First-principles data

At the r²SCAN+D3(BJ) level, C12H4I4O2S4 [P-1] (at 4.5 GPa) shows a lowest optical phonon at the zone centre (negative if imaginary) of 52.05 cm⁻¹.